Computed values

formula  space group  system  method  remark  result
Sc₄BiSe₂  P2₁/m, monoclinic  Sn incorporated on the Bi sublattice, 1 of 4 replaced  r2SCAN meta-GGA  -  substitution energy E_sub -0.1 eV
Ge₃SeTe₂  P3m1, trigonal  (112̄0)-oriented surface, 6.1 Å thick  r2SCAN meta-GGA  -  calculated bandgap energy 0.9 eV
LaScGe₂O₇  C2, monoclinic  neutral O self-interstitial, 33-atom simulation cell, with respect to the elemental phases  WC  doubtful: it includes the strain energy of another functional's geometry  formation energy E_f 1.3 eV
V  Im3̄m, cubic  Sn substitutional, 1 of 32 replaced  DFT-LDA  doubtful: it includes the strain energy of another functional's geometry  substitution energy E_sub -0.2 eV
Y3Sc2AlN6  Cm  -  HSEsol  -  calculated widest gap in the density of states around EF 1.172 eV; calculated E_LUMO − E_HOMO 1.172 eV
Ti8C3N4  C2/m  P substituting for C (site 2 of 2), 1 in 6  MS0  -  DOS near EF (about ±0.4 eV) 0.356 states/eV per atom
Hf₄Zr₂CN₅  C2/m, monoclinic  P incorporated on the N sublattice (site 2 of 3), 1 of 15 replaced  DFT-LDA  -  DOS near EF (about ±0.4 eV) 0.290 states/eV per atom
ZrTaC  -  slab model of the (110) surface, ~9 Å thick, indexed on the ordered crystal's axes, outermost C replaced by Ge  DFT (PBEsol)  -  DOS near EF (about ±0.2 eV) 0.826 states/eV per atom
LiLa₂RuO₆  C2/m, monoclinic  Re incorporated on the Ru sublattice, 1 of 4 replaced  r2SCAN meta-GGA  not the ground state  total spin magnetic moment of the cell 7 Bohr magnetons; largest on-site spin moment 1.603 Bohr magnetons
Al₄PAs₃  Pmn2₁, orthorhombic  neutral As monovacancy (site 3 of 3), simulation box of 32 atoms  HSE06 hybrid DFT  doubtful  calculated widest gap in the density of states around EF 0.940 eV; total spin magnetic moment of the cell 0.000 Bohr magnetons; largest on-site spin moment 0.000 Bohr magnetons
SnGe12Si3  Pm  neutral Ge-on-Si antisite (site 3 of 3), 32-atom cell, from the pure elements  BEEF-vdW  doubtful: it includes the strain energy of another functional's geometry  formation energy E_f 0.0 eV
AlB2-type MgB2  P6/mmm  Co substituting for Mg, 1 in 8  MACE-MPA-0 (machine-learned potential)  -  substitution energy E_sub 0.3 eV